First-principles data

monoclinic Pd$_{8}$CuIn$_{2}$ (C2/m) by r²SCAN => 4d-projected electron count per Pd site in the occupied bands 9.4, occupied Pd 4d band center relative to the Fermi level -2.56 eV, 3d-projected electron count per Cu site in the occupied bands 9.8, occupied Cu 3d band center relative to the Fermi level -1.98 eV, 5s-projected electron count per In site in the occupied bands 1.0, occupied In 5s band center relative to the Fermi level -6.42 eV